DFT results

Compound & Space group & System & Theory & Remark & Result \\
\hline
rhombohedral Sr2AsBr & R-3m & under biaxial strain of +3.6% in the (0001) plane & r2SCAN & without LO-TO splitting & ω_max(Γ) 146 1/cm \\
NaIrS2 & P-3m1 & - & r2SCAN & - & length of lattice vector a 3.638 Å; lattice constant c 6.263 Å; density 6.461 g/cm3; average nearest-neighbour interatomic distance 2.521 Å \\
monoclinic Hf4NbVC6 & C2/m & - & SOGGA11 & - & N(E) within ~0.4 eV of EF 0.306 states/eV per atom \\
Ga3AlN4 & Amm2 & - & GFN1-xTB (tight binding) & - & average volume per atom 12.8 Å³ per atom \\
orthorhombic Rb2PdF3Cl & Amm2 & - & PBEsol & without LO-TO splitting & ω_max(Γ) 511 1/cm \\
tetragonal Ba2OPo & P4/nmm & - & r2SCAN+D4 & - & formation energy from the elements -2.39 eV/atom \\
tetragonal BeLiVO4 & I-4 & - & optB88-vdW & - & average volume per atom 11.1 Å³ per atom \\
monoclinic Cd3Zn3Se2Te4 & Cm & - & PBEsol & doubtful: the gap is so narrow that the bands may be inverted & directionally averaged hole effective mass (harmonic mean) 0.148 m_e \\
orthorhombic HfNbGe2 & Imm2 & - & HSE06 & without LO-TO splitting & ω_max(Γ) 276 1/cm \\
tetragonal Al2CTe & I-42d & - & HSE06 & - & calculated band gap 1.40 eV \\
hexagonal AgF3 & P6_322 & - & MACE-MPA-0 (machine-learned potential) & without LO-TO splitting & ω_max(Γ) 438 1/cm \\
tetragonal W4AlGe & I422 & lattice parameters set to Ta4AlGe values & HSE06 & - & N(E) within ~0.2 eV of EF 0.583 states/eV per atom \\